Q: What does PBEsol ΔSCF on r2SCAN+rVV10 geometries give for a surface Al atom (bonded to 3 O, and to S of the adsorbate; 0.3 Å above the adsorbate-free surface's top heavy atom) beside intact adsorbed H2S on clean (0001)-oriented α-Al₂O₃ surface (surface concentration Γ = 0.73 nm⁻²) (remark: its lab check passed, but had no case like this; at best metastable, as a reacted form is lower)?
A: The core-level Al 2p3/2 binding-energy shift (relative to the substrate's own line) is 0.00 eV.